DFT results

crystal, symmetry, theory, result
Cd₂Si₂AsP₃, C2, r²SCAN, "As a-axis RMS displacement at 298 K 0.099 angstrom; As rms displacement from equilibrium along b, ⟨u_b²⟩^(1/2), at 298 K 0.085 angstrom; u_rms of As along c at 298 K 0.087 angstrom; P a-axis RMS displacement at 298 K 0.087 angstrom; P rms displacement from equilibrium along b, ⟨u_b²⟩^(1/2), at 298 K 0.086 angstrom; u_rms of P along c at 298 K 0.085 angstrom"
CaCoN₃, C2/m, r²SCAN, "Ca a-axis RMS displacement at 298 K 0.106 angstrom; Ca rms displacement from equilibrium along b, ⟨u_b²⟩^(1/2), at 298 K 0.098 angstrom; u_rms of Ca along c at 298 K 0.095 angstrom; Co a-axis RMS displacement at 298 K 0.087 angstrom; Co rms displacement from equilibrium along b, ⟨u_b²⟩^(1/2), at 298 K 0.134 angstrom; u_rms of Co along c at 298 K 0.075 angstrom"
As₂Se₂S, C2/m, r2SCAN+rVV10, "As a-axis RMS displacement at 298 K 0.137 angstrom; As rms displacement from equilibrium along b, ⟨u_b²⟩^(1/2), at 298 K 0.107 angstrom; u_rms of As along c at 298 K 0.137 angstrom; Se a-axis RMS displacement at 298 K 0.118 angstrom; Se rms displacement from equilibrium along b, ⟨u_b²⟩^(1/2), at 298 K 0.100 angstrom; u_rms of Se along c at 298 K 0.143 angstrom"
Rb2TiTeO6, R3, r²SCAN, u_rms of O along c at 298 K 0.100 angstrom; rms displacement of O perpendicular to c at 298 K 0.097 angstrom
CdAl4P4Se, R3m, r²SCAN, u_rms of Se along c at 298 K 0.088 angstrom; rms displacement of Se perpendicular to c at 298 K 0.120 angstrom
K₂PbP₄O₁₂, I4̄, r²SCAN, u_rms of O along c at 298 K 0.120 angstrom; rms displacement of O perpendicular to c at 298 K 0.122 angstrom
HgCd₃S₄, Pmn2₁, r2SCAN+rVV10, "S a-axis RMS displacement at 298 K 0.127 angstrom; S rms displacement from equilibrium along b, ⟨u_b²⟩^(1/2), at 298 K 0.127 angstrom; u_rms of S along c at 298 K 0.128 angstrom"
Bi₆CoO₈(SO₄)₂, C2, r2SCAN+U, "S a-axis RMS displacement at 298 K 0.095 angstrom; S rms displacement from equilibrium along b, ⟨u_b²⟩^(1/2), at 298 K 0.118 angstrom; u_rms of S along c at 298 K 0.100 angstrom; O a-axis RMS displacement at 298 K 0.132 angstrom; O rms displacement from equilibrium along b, ⟨u_b²⟩^(1/2), at 298 K 0.139 angstrom; u_rms of O along c at 298 K 0.134 angstrom"
KV(HPO₃)₂, Cmc2₁, r2SCAN+U, "K a-axis RMS displacement at 298 K 0.140 angstrom; K rms displacement from equilibrium along b, ⟨u_b²⟩^(1/2), at 298 K 0.142 angstrom; u_rms of K along c at 298 K 0.134 angstrom; V a-axis RMS displacement at 298 K 0.068 angstrom; V rms displacement from equilibrium along b, ⟨u_b²⟩^(1/2), at 298 K 0.070 angstrom; u_rms of V along c at 298 K 0.104 angstrom"
In₃AsS₃, Cm, r2SCAN+rVV10, "S a-axis RMS displacement at 298 K 0.132 angstrom; S rms displacement from equilibrium along b, ⟨u_b²⟩^(1/2), at 298 K 0.161 angstrom; u_rms of S along c at 298 K 0.136 angstrom"
NiCo(TeO₃)₂, C2, r2SCAN+U, "Ni a-axis RMS displacement at 298 K 0.080 angstrom; Ni rms displacement from equilibrium along b, ⟨u_b²⟩^(1/2), at 298 K 0.099 angstrom; u_rms of Ni along c at 298 K 0.088 angstrom; Co a-axis RMS displacement at 298 K 0.098 angstrom; Co rms displacement from equilibrium along b, ⟨u_b²⟩^(1/2), at 298 K 0.115 angstrom; u_rms of Co along c at 298 K 0.100 angstrom"
MgAl₂TeSe₃, P1, r2SCAN+rVV10, "Mg a-axis RMS displacement at 298 K 0.120 angstrom; Mg rms displacement from equilibrium along b, ⟨u_b²⟩^(1/2), at 298 K 0.116 angstrom; u_rms of Mg along c at 298 K 0.127 angstrom; Al a-axis RMS displacement at 298 K 0.109 angstrom; Al rms displacement from equilibrium along b, ⟨u_b²⟩^(1/2), at 298 K 0.110 angstrom; u_rms of Al along c at 298 K 0.103 angstrom"
Mn₂P₂S₇, C2, r²SCAN, "Mn a-axis RMS displacement at 298 K 0.144 angstrom; Mn rms displacement from equilibrium along b, ⟨u_b²⟩^(1/2), at 298 K 0.128 angstrom; u_rms of Mn along c at 298 K 0.130 angstrom; P a-axis RMS displacement at 298 K 0.110 angstrom; P rms displacement from equilibrium along b, ⟨u_b²⟩^(1/2), at 298 K 0.114 angstrom; u_rms of P along c at 298 K 0.105 angstrom"
Li2Ti6O13, C2/m, r²SCAN, "Li a-axis RMS displacement at 298 K 0.087 angstrom; Li rms displacement from equilibrium along b, ⟨u_b²⟩^(1/2), at 298 K 0.196 angstrom; u_rms of Li along c at 298 K 0.147 angstrom; Ti a-axis RMS displacement at 298 K 0.068 angstrom; Ti rms displacement from equilibrium along b, ⟨u_b²⟩^(1/2), at 298 K 0.068 angstrom; u_rms of Ti along c at 298 K 0.067 angstrom"
MgCdTe₂, P3m1, r2SCAN+rVV10, u_rms of Mg along c at 298 K 0.151 angstrom; rms displacement of Mg perpendicular to c at 298 K 0.147 angstrom; u_rms of Cd along c at 298 K 0.160 angstrom; rms displacement of Cd perpendicular to c at 298 K 0.157 angstrom; u_rms of Te along c at 298 K 0.137 angstrom; rms displacement of Te perpendicular to c at 298 K 0.138 angstrom
MgSnSb2, I-42d, r2SCAN+rVV10, u_rms of Mg along c at 298 K 0.145 angstrom; rms displacement of Mg perpendicular to c at 298 K 0.141 angstrom; u_rms of Sn along c at 298 K 0.117 angstrom; rms displacement of Sn perpendicular to c at 298 K 0.126 angstrom; u_rms of Sb along c at 298 K 0.126 angstrom; rms displacement of Sb perpendicular to c at 298 K 0.124 angstrom